Formula & Space group & System & Functional & Remark & Theoretical VBM–CBM gap [eV] & experimental value \\
\hline
Rb2NiBrCl2I & Amm2 & - & r2SCAN & - & 0.8 & - \\
Ca2N2I & C2/c & - & HSE06 & - & 0.0 & - \\
Fe5Ni4Si3 & Imm2 & - & optPBE-vdW & - & 0.0 & - \\
FeCoCd & P3m1 & on the lattice of FeCoIn & SOGGA11 & - & 0.0 & - \\
ZnSnSSe & P6_3mc & -1% biaxial strain in the (0001) plane & MS-PBEl & - & 0.9 & - \\
Li8In & I4/mmm & - & AM05 & - & 0.0 & - \\
AuSbS2 & Pnma & - & PBEsol+D3 & - & 0.6 & - \\
cubic calcium metasilicate perovskite & - & -4.5% uniaxial strain along [001], other dimensions held & DD-RSH-CAM & - & 8.2 & - \\
PbSnS2 & Amm2 & - & HSE06 & - & 1.0 & PbSnS2 (Pnma): optical gap 1.05 eV \\
CuAgP2N4 & I-4 & - & PBE0 & - & 4.3 & - \\
Sb4SeTe5 & Imm2 & at 4.5 GPa & PBEsol+D3(BJ) & - & 0.0 & - \\
O1-NiO2 & P-3m1 & +1.6% uniaxial strain along [1-100], other dimensions held & r2SCAN+D3(BJ) & - & 1.2 & - \\
C8H24Cl2AgN4O8 & P-1 & - & TM & doubtful: the cells may be in different spin or electronic states, so their differences needn't come from the stated change & 0.0 & - \\
KLiWO4 & I-4 & - & PBE0 & - & 7.2 & - \\
Li7BiO6 & R3 & on the lattice of Li7NbO6 & PBE0 & - & 4.9 & - \\
1T-chromium ditelluride & - & on the lattice of NbTe2 & HSE06 & - & 0.0 & - \\